{"formula": "ordered Cd0.75Hg0.25S", "sg": "P1", "case": "P dopant on a S site (P_{S}) (site 8 of 8), 1 out of 16", "xc": "r2SCAN meta-GGA", "lattice constant a [Å]": 4.133, "lattice constant b [Å]": 7.986, "lattice constant c [Å]": 13.02, "mean distance from the doped site to its 4 nearest neighbours [Å]": 2.496, "change in volume per atom [%]": -0.069}